Simulation summary

- LaRhAl4 [Pmma, #51]: r²SCAN electrons per atom (filled shells, La 5d) 2.3, band centre from the Fermi level (filled shells, La 5d) -2.73 eV, electrons per atom (filled shells, La 4f) 0.2, band centre from the Fermi level (filled shells, La 4f) -1.83 eV, electrons per atom (filled shells, Rh 4d) 8.5, band centre from the Fermi level (filled shells, Rh 4d) -3.78 eV
- Zn2Cr2O7 [C2/c, #15]: r2SCAN+U electrons per atom (filled shells, Zn 3d) 9.9, band centre from the Fermi level (filled shells, Zn 3d) -5.95 eV, electrons per atom (filled shells, Cr 3d) 3.9, band centre from the Fermi level (filled shells, Cr 3d) -4.95 eV, electrons per atom (filled shells, O 2p) 4.9, band centre from the Fermi level (filled shells, O 2p) -4.41 eV
- La3Ni3Ga [Cmcm]: r²SCAN electrons per atom (filled shells, Ga 4s) 1.2, band centre from the Fermi level (filled shells, Ga 4s) -6.70 eV, electrons per atom (filled shells, Ga 4p) 2.3, band centre from the Fermi level (filled shells, Ga 4p) -2.30 eV
- LaNiAl5 [P4/mmm, #123]: r²SCAN electrons per atom (filled shells, Al 3p) 2.0, band centre from the Fermi level (filled shells, Al 3p) -3.37 eV
- Cs4Na3CeF12 [Im-3m, #229]: r²SCAN electrons per atom (filled shells, Cs 5p) 5.9, band centre from the Fermi level (filled shells, Cs 5p) -5.27 eV, electrons per atom (filled shells, Ce 5d) 1.3, band centre from the Fermi level (filled shells, Ce 5d) -4.03 eV, electrons per atom (filled shells, Ce 4f) 0.8, band centre from the Fermi level (filled shells, Ce 4f) -2.82 eV
- BaGa2Sn3 [P6/mmm, #191]: r²SCAN electrons per atom (filled shells, Sn 5s) 1.5, band centre from the Fermi level (filled shells, Sn 5s) -6.76 eV, electrons per atom (filled shells, Sn 5p) 2.6, band centre from the Fermi level (filled shells, Sn 5p) -3.20 eV
- PbCu2(TeO3)2Cl2 [P21, #4]: r2SCAN+U electrons per atom (filled shells, O 2p) 5.0, band centre from the valence band top (filled shells, O 2p) -3.03 eV
- RbScSiSe4 [P21/m, #11]: r2SCAN+rVV10 electrons per atom (filled shells, Rb 4p) 6.0, band centre from the valence band top (filled shells, Rb 4p) -10.89 eV, electrons per atom (filled shells, Sc 3d) 1.5, electrons per atom (filled shells, Si 3p) 2.3, electrons per atom (filled shells, Se 4p) 4.7, band centre from the valence band top (filled shells, Se 4p) -2.33 eV
- CsSiH5 [Imma, #74]: r²SCAN electrons per atom (filled shells, Cs 5p) 6.0, band centre from the valence band top (filled shells, Cs 5p) -7.88 eV, electrons per atom (filled shells, Si 3p) 2.6, band centre from the valence band top (filled shells, Si 3p) -3.70 eV, electrons per atom (filled shells, H 1s) 1.2, band centre from the valence band top (filled shells, H 1s) -3.12 eV
- Rb2Hf(PO4)2 [P-3]: r²SCAN electrons per atom (filled shells, O 2p) 5.1, band centre from the valence band top (filled shells, O 2p) -2.40 eV
- LaCu4Al [Cmmm, #65]: r²SCAN electrons per atom (filled shells, La 5d) 2.6, band centre from the Fermi level (filled shells, La 5d) -2.39 eV, electrons per atom (filled shells, La 4f) 0.2, band centre from the Fermi level (filled shells, La 4f) -2.25 eV, electrons per atom (filled shells, Cu 3d) 9.7, band centre from the Fermi level (filled shells, Cu 3d) -3.15 eV
- La2Ge5 [Cmmm]: r²SCAN electrons per atom (filled shells, La 5d) 2.2, band centre from the Fermi level (filled shells, La 5d) -2.53 eV, electrons per atom (filled shells, La 4f) 0.2, band centre from the Fermi level (filled shells, La 4f) -1.56 eV, electrons per atom (filled shells, Ge 4s) 1.4, band centre from the Fermi level (filled shells, Ge 4s) -8.02 eV